First-principles data

formula, symmetry, case, functional, remark, result
ZrScSi, "P4/nmm, #129", "neutral V_Sc, 24 atoms per supercell", vdW-DF3-opt2, -, density of states within about 0.4 eV of the Fermi level 0.855 states/eV per atom
Mg2Sc3Pd3, P63/mcm, -, SCAN+rVV10, -, density of states within about 0.4 eV of the Fermi level 0.719 states/eV per atom
Pd4RuTi3, "P4/mmm, #123", "Au_Pd (next to 8 Pd, 1 Ru and 5 Ti), 1-in-16 replacement", BEEF-vdW, -, density of states within about 0.4 eV of the Fermi level 0.599 states/eV per atom
PbCoRuO6, "P312, #149", -, HSE06 hybrid DFT, -, density of states within about 0.4 eV of the Fermi level 0.169 states/eV per atom; spin polarisation near the Fermi level 48.24 %; largest spin moment on one atom 1.049 μB
Zn4CaGe3, "P4/mmm, #123", -, DFT-LDA, -, density of states within about 0.4 eV of the Fermi level 0.210 states/eV per atom
Pt2Ti2S3Se5, "Pm, #6", -, HSE06+D3(BJ), -, density of states within about 0.4 eV of the Fermi level 0.115 states/eV per atom
HfZrGa6, P4/mmm, "neutral Hf-on-Ga antisite (next to 8 Ga and 4 Zr), 32-atom cell", r²SCAN+SOC, -, density of states within about 0.4 eV of the Fermi level 0.355 states/eV per atom
Mo2NbTa2S10, "P1, #1", "N_S (site 5 of 10), 1-in-20 replacement", SOGGA, -, density of states within about 0.4 eV of the Fermi level 0.356 states/eV per atom
ScAl2Si, P4/mmm, "Ga substituting for Al, 1 in 16", DFT (PBEsol), -, density of states within about 0.4 eV of the Fermi level 0.401 states/eV per atom
Cu3AsS4, Pmn21, "In substituting for Cu (site 2 of 2), 1 in 12", r2SCAN meta-GGA, -, density of states within about 0.4 eV of the Fermi level 0.335 states/eV per atom
Al2LaCaSi2, "P-3m1, #164", "Zr_Ca, 1-in-4 replacement", OFR2, -, density of states within about 0.4 eV of the Fermi level 0.370 states/eV per atom
Al7Zn4Y3, "C2/m, #12", "Ga_Zn (9-fold site), 1-in-12 replacement", r2SCAN meta-GGA, -, density of states within about 0.4 eV of the Fermi level 0.334 states/eV per atom
CrIr3, Pm-3m, "Nb substituting for Cr, 1 in 8", DFT (PBEsol), -, density of states within about 0.4 eV of the Fermi level 0.749 states/eV per atom; spin polarisation near the Fermi level 35.54 %; largest spin moment on one atom 1.754 μB
YIrGe, Pnma, "neutral Ir vacancy, 24-atom cell", r2SCAN meta-GGA, -, density of states within about 0.4 eV of the Fermi level 0.437 states/eV per atom
AlAg5, "Pmmn, #59", -, optPBE-vdW, doubtful, density of states within about 0.4 eV of the Fermi level 0.309 states/eV per atom
Pd9Mg2Ca, "P4/mmm, #123", "Pt_Pd (site 3 of 4), 1-in-18 replacement", DFT (PBEsol), -, density of states within about 0.4 eV of the Fermi level 0.821 states/eV per atom